{"formula": "the reaction Ir(C2H4)2Cp(g) + 19/2 H2(g) → Ir(s) + C2H4(g) + 7 CH4(g)", "xc": "r2SCAN+rVV10//rev-vdW-DF2", "remark": "this method missed its lab check, putting depositions too far uphill", "reaction energy (electronic) [eV]": -9.32, "Gibbs reaction energy at 200 °C, all gases at 1 bar each [eV]": -6.99, "Gibbs reaction energy at 300 °C, all gases at 1 bar each [eV]": -6.79, "Gibbs reaction energy at 400 °C, all gases at 1 bar each [eV]": -6.56}